{"compound": "NaSn6Ge24MoTe32", "space_group": "P1, no. 1", "method": "r²SCAN+rVV10", "volumetric mass density [g/cm^3]": 6.14, "energy above the convex hull of competing phases [meV per atom]": 50, "cohesion energy [eV atom⁻¹]": 3.31}
{"compound": "BiScO4", "space_group": "I4_1md, no. 109", "method": "r²SCAN", "volumetric mass density [g/cm^3]": 6.79, "energy above the convex hull of competing phases [meV per atom]": 40, "cohesion energy [eV atom⁻¹]": 5.06}
{"compound": "Sr4Te3", "space_group": "R-3m, no. 166", "method": "r²SCAN", "volumetric mass density [g/cm^3]": 4.16, "energy above the convex hull of competing phases [meV per atom]": 58, "cohesion energy [eV atom⁻¹]": 3.69, "density of states at the Fermi level [per eV per atom]": 0.21}
{"compound": "Hf6Pt8N3", "space_group": "P-3, no. 147", "system": "spin-paired calculation", "method": "r²SCAN", "volumetric mass density [g/cm^3]": 17.17, "cohesion energy [eV atom⁻¹]": 6.87, "density of states at the Fermi level [per eV per atom]": 0.363}
{"compound": "Y3Ni8", "space_group": "Im-3m, no. 229", "method": "r²SCAN", "volumetric mass density [g/cm^3]": 7.39, "energy above the convex hull of competing phases [meV per atom]": 39, "cohesion energy [eV atom⁻¹]": 4.82, "density of states at the Fermi level [per eV per atom]": 0.90}
{"compound": "CaPt6Hg3B2", "space_group": "P6/mmm, no. 191", "method": "r²SCAN", "volumetric mass density [g/cm^3]": 14.76, "energy above the convex hull of competing phases [meV per atom]": 4, "cohesion energy [eV atom⁻¹]": 4.65, "density of states at the Fermi level [per eV per atom]": 0.17}
{"compound": "Ca2SnSeI4", "space_group": "Cmcm", "method": "r²SCAN", "volumetric mass density [g/cm^3]": 3.94, "cohesion energy [eV atom⁻¹]": 3.23}
{"compound": "Sr4As2O", "space_group": "I4/mmm, no. 139", "method": "r²SCAN+rVV10", "volumetric mass density [g/cm^3]": 4.52, "energy above the convex hull of competing phases [meV per atom]": -44, "cohesion energy [eV atom⁻¹]": 4.27}
{"compound": "Cu2Ta4O11", "space_group": "P2_1/c, no. 14", "method": "r²SCAN", "volumetric mass density [g/cm^3]": 8.19, "energy above the convex hull of competing phases [meV per atom]": 32, "cohesion energy [eV atom⁻¹]": 6.77}
{"compound": "alpha-Bi2O3", "method": "r²SCAN", "volumetric mass density [g/cm^3]": 9.27, "energy above the convex hull of competing phases [meV per atom]": -44, "cohesion energy [eV atom⁻¹]": 3.90, "measured": "density 9.371 g/cm³ (α (bismite), 298 K, X-ray density), cohesive energy 3.61 eV per atom (heats of formation)"}
{"compound": "Sn2O", "space_group": "Ibam, no. 72", "method": "r²SCAN", "volumetric mass density [g/cm^3]": 6.90, "energy above the convex hull of competing phases [meV per atom]": 292, "cohesion energy [eV atom⁻¹]": 3.76, "density of states at the Fermi level [per eV per atom]": 0.28}
{"compound": "Ni2BiSb", "space_group": "P-6m2, no. 187", "method": "r²SCAN", "volumetric mass density [g/cm^3]": 10.23, "cohesion energy [eV atom⁻¹]": 3.64, "density of states at the Fermi level [per eV per atom]": 0.52}